{"formula": "Mo3KS3", "sg": "P63/m", "xc": "DFT-HSE06", "calculated E_gap [eV]": 0.0}
{"formula": "DyTb2K3O6", "sg": "C2/m", "xc": "DFT-HSE06", "remark": "4f levels left out", "calculated E_gap [eV]": 5.5}
{"formula": "C24H16N8O12", "sg": "P-1", "xc": "DFT-HSE06", "calculated E_gap [eV]": 3.0}
{"formula": "Tc2ScO8Cl", "sg": "P-3m1", "xc": "DFT-r2SCAN", "calculated E_gap [eV]": 2.0}